DFT-HSE06 predicts that ZrMo3Se2Te6 [P3m1] (on the lattice of TiMo3Se2Te6) has a computed band gap of 0.00 eV. CAM-B3LYP gives CaZn<sub>7</sub>O<sub>8</sub> [P3m1, no. 156] a computed band gap of 5.84 eV. DSH predicts that C<sub>23</sub>H<sub>12</sub>F<sub>3</sub>NO<sub>6</sub>Se<sub>4</sub> [P-1, no. 2] has a computed band gap of 2.88 eV. r2SCAN0 predicts that PbMg<sub>2</sub>Se<sub>2</sub>Te [P3m1, no. 156] has a computed band gap of 1.97 eV. BEEF-vdW gives Sn<sub>2</sub>Te<sub>2</sub>Se [Cmc2<sub>1</sub>, no. 36] a computed band gap of 0.00 eV. DFT-PBEsol gives Mn2Sb3 [R-3c] a computed band gap of 0.00 eV. SG4 predicts that BaAg<sub>2</sub>Pd [Cmcm, no. 63] (ε<sub>biax</sub> = -0.8% in the (100) plane) has a computed band gap of 0.00 eV. DFT-HSE06 gives SrCaPb [Pnma, no. 62] a computed band gap of 0.65 eV.